a-InGaZnO4, Ga atom (bonded to 4 O; 3.97 Å from the defect) at an O vacancy (charge +2; the missing O was bonded to 1 In, 1 Ga and 2 Zn; nearest metals Zn at 2.2 Å, Zn at 2.4 Å, In at 2.4 Å, Ga at 3.0 Å and In at 3.6 Å) by LAK on r2SCAN geometries (remark: such values missed their lab check; a learned potential made the glass; includes a lasting rearrangement of the glass; the sign means little, as η is near 1) → nuclear quadrupole coupling constant C_Q of ⁷¹Ga 25.5 MHz